Calculated properties

a-SiO₂ with an OH site density of 4.1 sites/nm², reaction O-H* + Ru(tmm)(CO)3 → O-Ru(CO)3(tmm·H)* (Ru(tmm)(CO)3 = tricarbonyl(trimethylenemethane)ruthenium) at a full inhibitor layer of (tert-butyl)(dimethylamino)dimethylsilane (bound by SiMe2(tBu)(NMe2) + H* → SiC6H15* + C2H7N; 2.1 per nm²), A = 1.45 nm² per cell by optB88-vdW//r2SCAN+rVV10 (remark: not checked against measurements; one patch of a glass that a learned potential made; the slab has a lower form) -> reaction energy (from the separated reactants to the adsorbed products) 0.05 eV
MoO₂Cl₂ adsorbed on O-precovered Mo(321) with 10.8 O atoms per nm², in-plane cell area 1.11 nm² by rev-vdW-DF2 (remark: this method missed its lab check on clean surfaces; the layer rearranges into a higher form than its reference, and a lower one may exist; an adsorbed state may be short-lived; it may split as it lands) -> change in adsorption energy from the clean surface (positive if weaker) 3.54 eV
cubic diamond (C), substitutional F (F_C), charge +2, spin 1/2, about C3v symmetry, nucleus: C with 4 C at 1.47 to 1.57 Å, 1.47 Å from the atom with the most spin, mean of 3 alike by HSE06 hybrid DFT -> principal ¹³C hyperfine value (smallest in size) -8.12 MHz, principal ¹³C hyperfine value (middle in size) -11.4 MHz, principal ¹³C hyperfine value (largest in size) -11.6 MHz, core-polarization part of the isotropic ¹³C hyperfine coupling 1.51 MHz
NH₂/NH-terminated amorphous Si₃N₄ (4.3 NH₂/nm², 4.3 NH/nm²), reaction [CH3O3S]* + HfCl4 → Cl* + [CH3O3S]HfCl3 at a full inhibitor layer of methanesulfonic acid (bound by MeSO3H + NH2* → CH3SO3* + NH3; 3.4 per nm²), 1.16 nm² supercell, gas pressure 10 Pa by transition-state theory on optB88-vdW//r2SCAN+rVV10 (remark: not checked against measurements; from a constrained structure, not a true saddle; its edge-sharing tetrahedra may be unusually reactive; one patch of a glass that a learned potential made; the slab has a lower form; with estimated vibrations) -> log10 of the net rate per site in s⁻¹, ignoring competing reactions (150 °C) -10.7, log10 of the net rate per site in s⁻¹, ignoring competing reactions (250 °C) -6.5, log10 of the net rate per site in s⁻¹, ignoring competing reactions (350 °C) -5.4
Al on Ru's site in a stack of amorphous Al2O3 between Ru(0001) electrodes, in the interfacial atomic layer of the electrode at interface 1, 1 O and 9 Ru nearest neighbours, areal density 10.5×10¹³ cm⁻² by r2SCAN meta-GGA (remark: one site in one model; not checked against measurements) -> formation energy at the electrode's Fermi level (against fcc Al and hcp Ru) -1.89 eV
melt-quenched amorphous InGaZnO₄ (quench rate 270 K/ps), In atom (bonded to 6 O; 3.57 Å from the defect) at interstitial H (charge -1; as H on metal; nearest metals Zn at 1.7 Å, In at 1.8 Å, Ga at 3.0 Å, Zn at 3.0 Å and Ga at 3.5 Å) by LAK on r2SCAN geometries (remark: such values missed their lab check, which had only other elements; a learned potential made the glass; usually not the lowest form at this charge) -> quadrupole coupling C_Q of ¹¹⁵In 226 MHz
S at a subsurface interstitial site of Si-terminated CoSi₂(111), 2.0 S atoms/nm², lowest-energy site 2.58–5.16 Å below the surface by rev-vdW-DF2 (remark: metastable, as a structure with a displaced host atom lies over 1 eV lower) -> height of S above the clean surface's top atoms -5.19 Å, distance from S to the nearest Si 2.08 Å, distance from S to the nearest Co 2.10 Å, Bader charge of S -1.23 e
aqueous Ge–Sn cleavage intermediate of GeH₃-SnH₃ (cluster model for GeSn) with OH⁻ as the attacking species, 3 further explicit waters, etchant at 1 mol/L, direct path with no adduct; at this point: with the bond broken and a new group on the center by B3LYP-D4/C-PCM -> Ge-Sn distance (bond to the leaving group) 4.458 Å, Ge-O distance (new bond) 1.824 Å, angle between the new bond and the bond to the leaving group 82 degrees
gas-phase reaction Al(EtCp)(CH3)2 → Al(EtCp)(CH3) + CH3 by ωB97M-V//PBE0-D3(BJ) in PySCF (remark: not checked against measurements) -> reaction enthalpy at 298 K 334.2 kJ/mol
Al on N's site in a stack of amorphous SiO2 between TiN(001) electrodes with 1.7 more O per nm², 2.0 Å from the electrode's outer plane at interface 1, at a site bonded to 5 Ti, 8.6×10¹³ per cm² by LAK (remark: one site in one model; the defect moves or rebonds away from this site) -> Bader charge of the Al atom 0.82 e
H-passivated Si(100)-2×1 surface made up of H–Si–Si–H dimers, band of the bend of SiH bonded to three Si (2 modes per cell) at the reacting site after the step Si-H* + MoO2Cl2 → Si-MoO2Cl* + HCl, in-plane cell area of 1.2 nm² by DFT (PBEsol) (remark: not checked against measurements; the product may have lower forms) -> infrared intensity (per cell, field normal to the surface) 0.4 km/mol
alpha-Ga₂O₃, C-for-Ga substitution (C_Ga), off-centre C configuration, q = +1, n_def = 1 × 10^20 cm^-3, phonon–electron scattering omitted by HSE06 (partly with r2SCAN force constants) + T-matrix and Boltzmann transport (remark: the same calculation in r2SCAN missed its lab check on dopants that give free carriers; the defect's scattering is probably a little low) -> lattice thermal conductivity at 300 K (perpendicular to c) 11.5 W/(m K), lattice thermal conductivity at 300 K (along c) 12.7 W/(m K)
Al(CH2CHCH2) adsorbed on Al/Rh-terminated RhAl(110) by rev-vdW-DF2 -> net Bader charge on the adsorbate 1.03 e, work function change on adsorption (one adsorbate per 1.01 nm²) -0.49 eV, highest harmonic wavenumber of the adsorbate 3129 cm-1
HfO2 [Pca21], interstitial H, in the lowest form on its migration path by r2SCAN meta-GGA (remark: a rival form or path lies close; not checked against measurements) -> lowest principal value of the elastic dipole (positive if it expands the crystal) (charge +1, Fermi level at the valence band top) -1.9 eV, middle principal value of the elastic dipole (positive if it expands the crystal) (charge +1, Fermi level at the valence band top) 3.4 eV, highest principal value of the elastic dipole (positive if it expands the crystal) (charge +1, Fermi level at the valence band top) 5.1 eV
pristine (001) facet of C54-type TiSi₂, N atom (bonded to 3 F, and to Ti of the surface) of intact adsorbed NF3, 0.64 nm⁻² coverage by r2SCAN ΔSCF on r2SCAN+rVV10 geometries (remark: not checked against measurements; the thin slab distorts; the surface is metastable, as it has a lower form; at best metastable, as a reacted form is lower) -> core-level N 1s binding-energy shift (relative to N bonded to 3 F in gaseous NF3, after adding the adsorbate-free surface's work function) -5.22 eV, initial-state part of the N 1s shift (relative to N bonded to 3 F in gaseous NF3, after adding the adsorbate-free surface's work function) 0.75 eV, final-state (screening) part of the N 1s shift (relative to N bonded to 3 F in gaseous NF3, after adding the adsorbate-free surface's work function) -5.97 eV
clean Ru(0001), (1,3-cyclohexadiene)(p-cymene)ruthenium adsorbed on a full inhibitor layer of bis(dimethylamino)dimethylsilane (bound by SiMe2(NMe2)2 → SiC6H17N2* + ½ H2; 1.9 per nm²), less one molecule per cell,, 1.57 nm² supercell, gas pressure 10 Pa by transition-state theory on r2SCAN+rVV10 (remark: not checked against measurements; it binds more strongly between the inhibitors; rates may be too high at low temperature; with estimated vibrations) -> log10 of the equilibrium fractional coverage by the intact molecule, ignoring reactions (250 °C) -2.1